crystal & symmetry & system & theory & average DOS within approximately ±0.2 eV of the Fermi level [states/eV per atom] \\
\hline
Ag5Cu & P-3m1 & (10-10) surface, 12.3 Å film & r2SCAN & 0.275 \\
PtAg & P-3m1 & (10-11) surface, 9.3 Å film & N12 & 0.839 \\